| Compound | Symmetry | Functional | Result |
|---|---|---|---|
| TaW6Mo5 | Immm | r²SCAN | ε2^inter(0.5 eV) 53; ε2^inter(0.75 eV) 32; ε2^inter(1 eV) 27; ε2^inter(1.25 eV) 26; ε2^inter(1.5 eV) 29; ε2^inter(2 eV) 25 |
| CsHgAmSe3 | Cmcm | r2SCAN+rVV10 | N(EF) including spin-orbit coupling 0.48 per eV per atom |
| Ba2ZnIn4Al3 | P-4m2 | r²SCAN | CIELAB lightness L* 82; a* (CIELAB colour) 0.00; color parameter b* -3; C* value in CIELAB color space 3 |
| RbCmS4 | P4/nbm | r2SCAN+rVV10 | electron density-of-states effective mass 3.0 mₑ; effective DOS Nc (T = 300 K) 1.3e+20 per cm³; energy separation to the next conduction band of the same spin 0.20 eV; hole effective mass mp* 0.66 mₑ; hole density-of-states effective mass 1.4 mₑ; hole effective density of states (Nv) at 300 K 4.3e+19 per cm³ |